Calculated properties

| crystal | symmetry | method | elastic tensor component C33 [GPa] | elastic tensor component C44 [GPa] | directionally averaged bare plasma frequency [eV] | Drude ħω_p (ab-plane component) [eV] | c-axis Drude plasma frequency [eV] | direction-averaged ρλ [10⁻¹⁶ Ω m²] |
|---|---|---|---|---|---|---|---|---|
| Au2Ag3In | P-6m2 | DFT-PBEsol | 165.1 | 32.24 | 7.422 | 7.365 | 7.535 | 11.10 |